* AlVTi2(0 1 0) surface (Cmcm, #63): r2SCAN work function 4.6 eV
* SnAlYO5 (Pbam, #55): r2SCAN+rVV10 E_f -3.0 eV/atom
* CoY2LiC2 (P42/mnm, #136): r2SCAN calculated VBM–CBM gap 0.0 eV
* Hf6Ge (P21/c, #14): r2SCAN magnetic moment 0.0 μB per atom
* GaFe2La2Ge2Si (P1, #1): r2SCAN magnetic moment 0.7 μB per atom
* olivine-type Ca2SiS4: r2SCANh E_f -1.8 eV/atom
* AgCu2Mg (P3, #143): r2SCAN mean atomic volume 15 A^3/atom
* full-Heusler Co2ScGe: r2SCAN E_f -0.4 eV/atom